First-principles data

r2SCAN+U with the gap of HSE06, with independent particles predicts that AlWO4 (C2/m, no. 12) (gap: HSE06, wavelength: 295, period: 100, width: 30, height: 150) has a film n at 295 nm of 3.29 and a film k at 295 nm of 1.20.